Calculations on a Zn atom (neighbours O at 2.04, 2.06, 2.14 and 2.25 Å; H at 1.80 Å; nearest metal Zn at 2.74 Å; 1.8 Å from the defect) at an O vacancy holding one H (charge +1; as H on metal; the missing O was bonded to 1 In and 3 Zn; nearest metals Zn at 1.9 Å, Zn at 2.0 Å, In at 2.0 Å, Zn at 2.8 Å and Zn at 3.3 Å) in amorphous InGaZnO4 with LAK on r2SCAN geometries (remark: such values missed their lab check; a learned potential made the glass; includes a lasting rearrangement of the glass; the sign means little, as η is near 1) yield a quadrupole coupling C_Q of ⁶⁷Zn of 18.3 MHz and a field-gradient asymmetry η of 0.87.